crystal	system	theory	remark	binding energy Eb of the iridium 4f7/2 level with respect to the Fermi energy after calibration to one experimental line [eV]	binding energy offset of the iridium 4f7/2 photoemission peak from the substrate's own peak [eV]	Ir 4f7/2 initial-state shift vs. the substrate line [eV]	final-state (screening) contribution to the Ir 4f7/2 binding energy shift from the substrate line [eV]
pristine iridium (111) substrate	surface Ir atom (bonded to 9 Ir, and to Cl and Ta of the adsorbate; 0.1 Å above the adsorbate-free surface's top heavy atom; one of 2 alike) beside intact adsorbed TaCl5, coverage = 0.98/nm2	r2SCAN ΔSCF on r2SCAN+rVV10 geometries	its lab check passed, but had no case like this	60.55	-0.26	-0.30	0.04